Calculated properties

Formula & Case & Theory & Kinetic energy of the F along the normal (at 6.35 fs) [eV] & Kinetic energy of the F along the normal (at 13.66 fs) [eV] & Kinetic energy of the F along the normal (at 22.48 fs) [eV] & Kinetic energy of the F along the normal (at 33.31 fs) [eV] & Kinetic energy of the F along the normal (at 46.34 fs) [eV] & Kinetic energy of the F along the normal (at 61.37 fs) [eV] \\
\hline
initially clean asymmetric-dimer Si(100)-p(2×2) with F added to a coverage of 13.5 × 10¹⁴ atoms/cm² & recoil ejection of F from the surface, kick along the outward normal to the F atom, which has 1 F-Si bond to the surface and is outermost, 1.18 nm² cell at 0 K, one trajectory after a recoil of 7.563 eV & r2SCAN molecular dynamics & 6.16 & 4.23 & 2.68 & 1.66 & 1.08 & 0.79 \\